HSE06 hybrid DFT predicts that TlPbF3 in Pm-3m has an assured hole DOS mass mdh calculated with the HSE06 hybrid functional of 0.33 m_0, an electron Fermi-surface complexity factor calculated with the HSE06 hybrid functional of 2.8, a smallest principal electron effective mass (HSE06) of 0.92 m_0, a maximum eigenvalue of the electron effective mass tensor at the HSE06 level of 0.92 m_0, a smallest HSE06 direct gap between the first and second conduction bands near the band edge of 0.41 eV and an assured HSE06 conduction-band complexity factor of 2.8.